| compound | space group | theory | result |
|---|---|---|---|
| monoclinic Cd2TcI8 | No. 12 | r2SCAN+rVV10 | main component Vzz of the EFG tensor at Cd 7.25 ×10²¹ V/m²; cadmium electric field gradient (EFG) asymmetry parameter 0.64; main component Vzz of the EFG tensor at Tc 1.31 ×10²¹ V/m²; technetium electric field gradient (EFG) asymmetry parameter 0.60; modulus of the technetium nuclear quadrupole coupling e²Qq/h 4.09 MHz; highest Tc NQR frequency 0.662 MHz |
| tetragonal MgMoRh2 | No. 123 | r²SCAN | main component Vzz of the EFG tensor at Mg -0.01 ×10²¹ V/m²; main component Vzz of the EFG tensor at Mo 0.99 ×10²¹ V/m²; molybdenum electric field gradient (EFG) asymmetry parameter 0.00; modulus of the molybdenum nuclear quadrupole coupling e²Qq/h 0.526 MHz; highest Mo NQR frequency 0.158 MHz; main component Vzz of the EFG tensor at Rh 5.35 ×10²¹ V/m² |
| monoclinic La4NiCu3 | No. 6 | r²SCAN | main component Vzz of the EFG tensor at Ni -5.00 ×10²¹ V/m²; nickel electric field gradient (EFG) asymmetry parameter 0.23; modulus of the nickel nuclear quadrupole coupling e²Qq/h 19.6 MHz; highest Ni NQR frequency 9.87 MHz |
| Sr2(SeO4)F2 | C2/c | r²SCAN | main component Vzz of the EFG tensor at F -1.46 ×10²¹ V/m²; fluorine electric field gradient (EFG) asymmetry parameter 0.78 |
| Sr2Ga2Sn3 | Cmcm | r²SCAN | main component Vzz of the EFG tensor at Ga -3.26 ×10²¹ V/m²; gallium electric field gradient (EFG) asymmetry parameter 0.51; modulus of the gallium nuclear quadrupole coupling e²Qq/h 13.5 MHz; highest Ga NQR frequency 7.03 MHz |
| rhombohedral TiF | No. 166 | r2SCAN+U+rVV10 | main component Vzz of the EFG tensor at Ti -1.30 ×10²¹ V/m²; titanium electric field gradient (EFG) asymmetry parameter 0.00; modulus of the titanium nuclear quadrupole coupling e²Qq/h 7.78 MHz; highest Ti NQR frequency 1.67 MHz; main component Vzz of the EFG tensor at F -1.63 ×10²¹ V/m²; fluorine electric field gradient (EFG) asymmetry parameter 0.00 |
| monoclinic PbRu(PO4)2 | No. 12 | r²SCAN | main component Vzz of the EFG tensor at Pb -19.4 ×10²¹ V/m²; lead electric field gradient (EFG) asymmetry parameter 0.36; main component Vzz of the EFG tensor at Ru -19.3 ×10²¹ V/m²; ruthenium electric field gradient (EFG) asymmetry parameter 0.56; modulus of the ruthenium nuclear quadrupole coupling e²Qq/h 214 MHz; highest Ru NQR frequency 60.9 MHz |
| rhombohedral Tl2O | No. 166 | r2SCAN+rVV10 | main component Vzz of the EFG tensor at O -1.34 ×10²¹ V/m²; oxygen electric field gradient (EFG) asymmetry parameter 0.00; modulus of the oxygen nuclear quadrupole coupling e²Qq/h 0.826 MHz; highest O NQR frequency 0.248 MHz |
| Na2BaSi2O6 | P21 | r²SCAN | main component Vzz of the EFG tensor at Ba 10.1 ×10²¹ V/m²; barium electric field gradient (EFG) asymmetry parameter 0.08; modulus of the barium nuclear quadrupole coupling e²Qq/h 57.8 MHz; highest Ba NQR frequency 28.9 MHz |
| Y2Ga12Al | P4/nbm | r²SCAN | main component Vzz of the EFG tensor at Y 2.16 ×10²¹ V/m²; yttrium electric field gradient (EFG) asymmetry parameter 0.71; main component Vzz of the EFG tensor at Al -0.76 ×10²¹ V/m²; aluminum electric field gradient (EFG) asymmetry parameter 0.00; modulus of the aluminum nuclear quadrupole coupling e²Qq/h 2.70 MHz; highest Al NQR frequency 0.809 MHz |
| cubic Fe3Ni2N | No. 213 | r²SCAN | main component Vzz of the EFG tensor at N 0.99 ×10²¹ V/m²; nitrogen electric field gradient (EFG) asymmetry parameter 0.00; modulus of the nitrogen nuclear quadrupole coupling e²Qq/h 0.490 MHz; highest N NQR frequency 0.367 MHz |
| triclinic C12H10BiI3N2 | No. 2 | r2SCAN+rVV10 | main component Vzz of the EFG tensor at Bi 38.0 ×10²¹ V/m²; bismuth electric field gradient (EFG) asymmetry parameter 0.13; modulus of the bismuth nuclear quadrupole coupling e²Qq/h 388 MHz; highest Bi NQR frequency 64.6 MHz |
| tetragonal LaCuGaGe2 | No. 119 | r²SCAN | main component Vzz of the EFG tensor at La 5.34 ×10²¹ V/m²; lanthanum electric field gradient (EFG) asymmetry parameter 0.00; modulus of the lanthanum nuclear quadrupole coupling e²Qq/h 26.6 MHz; highest La NQR frequency 5.70 MHz; main component Vzz of the EFG tensor at Cu -1.87 ×10²¹ V/m²; copper electric field gradient (EFG) asymmetry parameter 0.00 |
| rhombohedral CaLa3Pd8 | No. 160 | r²SCAN | main component Vzz of the EFG tensor at Ca -0.18 ×10²¹ V/m²; calcium electric field gradient (EFG) asymmetry parameter 0.00; modulus of the calcium nuclear quadrupole coupling e²Qq/h 0.180 MHz; highest Ca NQR frequency 0.039 MHz |
| AgSb5O13 | Cmcm | r²SCAN | main component Vzz of the EFG tensor at Ag -5.67 ×10²¹ V/m²; silver electric field gradient (EFG) asymmetry parameter 0.99 |
| tetragonal Y2MnPd3Si4 | No. 115 | r²SCAN | main component Vzz of the EFG tensor at Y -0.27 ×10²¹ V/m²; yttrium electric field gradient (EFG) asymmetry parameter 0.14; main component Vzz of the EFG tensor at Mn 1.10 ×10²¹ V/m²; manganese electric field gradient (EFG) asymmetry parameter 0.89; modulus of the manganese nuclear quadrupole coupling e²Qq/h 8.74 MHz; highest Mn NQR frequency 2.36 MHz |
| monoclinic TeSe2O6 | No. 14 | r²SCAN | main component Vzz of the EFG tensor at Te 7.33 ×10²¹ V/m²; tellurium electric field gradient (EFG) asymmetry parameter 0.61; main component Vzz of the EFG tensor at Se -35.2 ×10²¹ V/m²; selenium electric field gradient (EFG) asymmetry parameter 0.03 |
| orthorhombic Pd2GeAs | No. 26 | r²SCAN | main component Vzz of the EFG tensor at Ge -6.99 ×10²¹ V/m²; germanium electric field gradient (EFG) asymmetry parameter 0.92; modulus of the germanium nuclear quadrupole coupling e²Qq/h 33.2 MHz; highest Ge NQR frequency 5.13 MHz; main component Vzz of the EFG tensor at As 6.54 ×10²¹ V/m²; arsenic electric field gradient (EFG) asymmetry parameter 0.93 |
| orthorhombic Cr2SiO4 | No. 70 | r2SCAN+U | main component Vzz of the EFG tensor at O -5.42 ×10²¹ V/m²; oxygen electric field gradient (EFG) asymmetry parameter 0.54; modulus of the oxygen nuclear quadrupole coupling e²Qq/h 3.35 MHz; highest O NQR frequency 0.956 MHz |
| hexagonal Sc3RuIn3Ge2 | No. 189 | r²SCAN | main component Vzz of the EFG tensor at Sc -2.11 ×10²¹ V/m²; scandium electric field gradient (EFG) asymmetry parameter 0.48; modulus of the scandium nuclear quadrupole coupling e²Qq/h 11.2 MHz; highest Sc NQR frequency 2.34 MHz; main component Vzz of the EFG tensor at Ru 4.11 ×10²¹ V/m²; ruthenium electric field gradient (EFG) asymmetry parameter 0.00 |
| FeNi4Al | C2/m | r²SCAN | main component Vzz of the EFG tensor at Fe 1.46 ×10²¹ V/m²; iron electric field gradient (EFG) asymmetry parameter 0.58; main component Vzz of the EFG tensor at Al 0.64 ×10²¹ V/m²; aluminum electric field gradient (EFG) asymmetry parameter 0.61; modulus of the aluminum nuclear quadrupole coupling e²Qq/h 2.28 MHz; highest Al NQR frequency 0.644 MHz |
| LaScNi2Al4 | Amm2 | r²SCAN | main component Vzz of the EFG tensor at La 7.81 ×10²¹ V/m²; lanthanum electric field gradient (EFG) asymmetry parameter 0.20; modulus of the lanthanum nuclear quadrupole coupling e²Qq/h 38.9 MHz; highest La NQR frequency 8.30 MHz; main component Vzz of the EFG tensor at Sc -4.03 ×10²¹ V/m²; scandium electric field gradient (EFG) asymmetry parameter 0.51 |
| MgSbF5 | P21/c | r²SCAN | main component Vzz of the EFG tensor at Mg 1.17 ×10²¹ V/m²; magnesium electric field gradient (EFG) asymmetry parameter 0.42; modulus of the magnesium nuclear quadrupole coupling e²Qq/h 5.64 MHz; highest Mg NQR frequency 1.64 MHz; main component Vzz of the EFG tensor at Sb -23.5 ×10²¹ V/m²; antimony electric field gradient (EFG) asymmetry parameter 0.07 |
| orthorhombic BaVSe3 | No. 36 | r2SCAN+rVV10 | main component Vzz of the EFG tensor at Ba -4.65 ×10²¹ V/m²; barium electric field gradient (EFG) asymmetry parameter 0.98; modulus of the barium nuclear quadrupole coupling e²Qq/h 26.5 MHz; highest Ba NQR frequency 15.2 MHz; main component Vzz of the EFG tensor at V 5.46 ×10²¹ V/m²; vanadium electric field gradient (EFG) asymmetry parameter 0.50 |